a-InGaZnO<sub>4</sub> (low density, 4.75 g/cc), O atom (bonded to 2 In and 1 Zn; 3.98 Å from the defect) at an O vacancy holding one H (charge +1; as H on metal; the missing O was bonded to 2 In, 1 Ga and 1 Zn; nearest metals Ga at 2.0 Å, In at 2.0 Å, In at 2.5 Å, Zn at 2.8 Å and Zn at 3.5 Å) | HSE06 on r2SCAN geometries (remark: such values missed their lab check; a learned potential made the glass) | quadrupole coupling C_Q of ¹⁷O 5.34 MHz